ordered Ga0.4Al0.6As in Cm, As(Ga)^0 (site 2 of 2), 30-atom cell by HSE06 hybrid DFT → theoretical widest gap near the Fermi level 0.685 eV, theoretical gap between filled and empty levels 0.685 eV
Ga2PSb in P3m1, (11-20) surface, 6.2 Å film by DFT (PBEsol) (remark: doubtful: it includes the strain energy of another functional's geometry) → surface energy 0.54 J/m2
Ti4HgPbC2 in P-6m2, V(Ti)^0 (site 2 of 2), 32-atom cell by optB88-vdW → density of states within about 0.4 eV of the Fermi level 0.535 states/eV per atom
Sc2AlInN4 in Pmm2 by revPBE (remark: doubtful: it includes the strain energy of another functional's geometry) → energy of mixing from ScInN2 and ScAlN2 in the Pmmn structure 61.99 meV/atom
PdAg2 in C2/m, (100) surface plane, 8.5 Å film by DFT (PBEsol) → surface energy 1.54 J/m2
tetragonal silver gallium disulfide, (110) surface plane, 4.0 Å film by AM05 → electron affinity 3.32 eV
HfSSe in P21/m, two-dimensional crystal, 1 layer by PBE+D3(BJ) → theoretical band gap 0.76 eV
LiMg2Pt in Fm-3m, neutral Li vacancy, 32-atom cell by r²SCAN+rVV10 → density of states within about 0.4 eV of the Fermi level 0.330 states/eV per atom
BiSbSTe2 in Cm by r2SCAN meta-GGA → density 6.229 g/cm³, mean distance to the nearest neighbour 2.824 Å, lattice constant a 21.31 Å, lattice constant b 4.238 Å, lattice constant c 7.381 Å, β of the conventional cell 98.68 °
Sn3SiGe2C2 in P3m1 by DFT-LDA → density of states within about 0.4 eV of the Fermi level 0.210 states/eV per atom
NaSn2As2 in R-3m, Pb(As), 1 in 14 by r2SCAN meta-GGA → density of states within about 0.4 eV of the Fermi level 0.234 states/eV per atom
Nb2CN in P4/mmm by revPBE → volume 11.2 Å³/atom
In5Bi in R-3m, In(Bi)^0, 24-atom cell, Bi-rich by DFT (PBE) → defect formation energy 0.05 eV
Li3GaAlInO6 in Cm by r2SCAN meta-GGA (remark: doubtful: it includes the strain energy of another functional's geometry) → energy of mixing from Li3GaAl2O6 and Li3GaIn2O6 in the C2/m structure 23.32 meV/atom
rutile hafnium(IV) oxide, (100) surface plane, 12.0 Å film by DFT-LDA → ionization energy 7.99 eV
manganese monotelluride in P63/mmc, Mn(i)^0, 32-atom cell by DFT (PBEsol) (remark: not the ground state; doubtful: the result may have an error that comes from the set-up or the analysis) → largest spin moment on one atom 3.552 μB